Simulation summary

Formula; Space group; Case; Functional; Result
Mg₄Ge₃Se₅Te₂; R3m, #160; -2% equibiaxial strain in (0001); hybrid DFT (HSE06); "lattice constant a 3.927 Å; c 69.46 Å; D_calc 5.184 g/cc; mean nearest-neighbour (NN) spacing 2.780 Å; shortest Se–neighbor distance in the first coordination shell 2.742 Å; first-shell Se bond distance (max.) 2.816 Å"
Hg3Mg5S7Se; P3m1; -1% biaxial strain in the (0001) plane; DFT (r2SCAN); out-of-plane strain normal to (0001) 0.927 %